At the DFT (r2SCAN) level, NaCe2(PO4)3 (Cc) shows a ΔEf of -2.90 eV per atom. According to r²SCAN+U, K2VF5·H2O (C2/c) has a ΔEf of -2.63 eV per atom. At the r²SCAN+rVV10 level, C4H18Ca2Cl4O8 (P21/c) shows a ΔEf of -1.13 eV per atom. According to r²SCAN+rVV10, Ac5Np2S12 (C2/m) has a ΔEf of -2.21 eV per atom. According to DFT (r2SCAN), MgCoSi3 (Cmmm) has a ΔEf of -0.16 eV per atom. According to DFT (r2SCAN), Y2CoPdC (P4/mmm) has a ΔEf of -0.57 eV per atom. At the DFT (r2SCAN) level, Y3Mg3PdAg2 (P-62m) shows a ΔEf of -0.41 eV per atom. According to DFT (r2SCAN), SrPd3AuIn (P-6m2) has a ΔEf of -0.62 eV per atom.